Calculated properties

When ScHf2TaC4 [P2/m] is calculated with DFT (r2SCAN), the unit cell dimension a is 5.601 Å, the unit cell dimension b is 3.243 Å and the c-axis lattice parameter is 5.625 Å.